First-principles data

| Crystal | Symmetry | System | Theory | Remark | Result |
|---|---|---|---|---|---|
| Ca4 N1 P1 Te1 | Cmcm, orthorhombic | - | r2SCAN | - | average ε∞ 6.809; zero-frequency electronic refractive index (directional average) 2.609 |
| ordered In₀.₅Al₀.₅Te | R3̄m, rhombohedral | - | LDA | - | E_f -0.29 eV atom⁻¹ |
| As1 Li1 Sr1 | P4/nmm, tetragonal | - | HISS+SOC | doubtful | conduction-band effective mass 0.26 m₀ |
| Mg2CoSn | P63/mmc | +2% uniaxial strain along [11-20], other dimensions held | BLYP | - | calculated energy band gap 0.00 eV |
| Al1 B1 Cu2 Se4 | I4̄, tetragonal | - | PET-MAD-S 1.6 (machine-learned potential) | - | mean atomic volume 19.2 Å3/atom |
| Ba1 O3 Sb1 | R3̄, rhombohedral | - | HSE06 | - | mean atomic volume 15.2 Å3/atom |
| ordered In₀.₂₅Ga₀.₂₅Al₀.₅N | C2/m, monoclinic | - | PBEsol | - | lowest ω_opt(Γ) (< 0 if imaginary) 141.8 cm^-1 |
| Mo4 Nb1 Pt2 Ru1 | P4̄m2, tetragonal | - | r2SCAN | - | density of states within about 0.2 eV of the Fermi energy 0.655 states/eV per atom |
| Cl3 Cs1 | R3̄m, rhombohedral | - | PBEsol | without LO-TO splitting | top zone-centre optical mode 273 cm^-1 |
| Na4InI5 | Immm | - | r2SCAN+D4 | - | mean atomic volume 35.2 Å3/atom |
| N6 Pb3 W2 | I4/mmm, tetragonal | keeping the Ca₃W₂N₆ lattice | PBEsol | - | density of states within about 0.4 eV of the Fermi energy 0.143 states/eV per atom |
| In2 Se4 Sr1 | I422, tetragonal | - | r2SCAN+D4 | - | calculated energy band gap 2.25 eV |